DFT results

- gaseous MoOCl2, name: dichlorooxomolybdenum: ωB97M-V//ωB97X-D3(BJ) (remark: the singlet is spin-contaminated, so the true gap is probably about twice this) triplet-to-singlet electronic energy change 0.27 eV
- single ruthenium adatom at a B step with a triangular microfacet on Ru(0001), with Mg in every third edge site: transition-state theory on RPBE with PBEsol's prefactor (remark: the same calculation in r2SCAN+rVV10 missed its lab check on barriers; the adatom is metastable, as it's lower once it enters or rearranges the surface; functionals disagree on its spin; the added element's arrangement is assumed) jump rate per path over the step edge to the lower terrace at 25 °C 0.22 s⁻¹, jump rate per path over the step edge to the lower terrace at 100 °C 97 s⁻¹, jump rate per path over the step edge to the lower terrace at 250 °C 98000 s⁻¹, jump rate per path over the step edge to the lower terrace at 400 °C 4.6e+06 s⁻¹
- Mo(PhEt) adsorbed on Mo(111), PhEt: ethylbenzene: r²SCAN+rVV10//rev-vdW-DF2 (remark: the same calculation in rev-vdW-DF2 missed its lab check) E$_{form}$ (ref. Mo(s), CH$_{4}$(g), H$_{2}$(g)) 5.88 eV
- clean GaN(0001)-2×2 with Ga adatoms, neutral Sn atom on Ga's site, 1.05 nm² cell: rev-vdW-DF2//r²SCAN+rVV10 (remark: r2SCAN+rVV10 missed its lab check; includes a rearrangement of the surface; the polar slab has an unscreened field) segregation energy from the fifth atomic layer to an adatom's place (negative if favourable) -2.70 eV